Computed values

Formula; Symmetry; Theory; Frequency of the lowest Γ-point optical mode (negative values denote imaginary frequencies) [1/cm]
Ti₂CTe₂; I4/mmm; rVV10; 91.41
Ni₂Si; Fm3̄m; r²SCAN; 250.0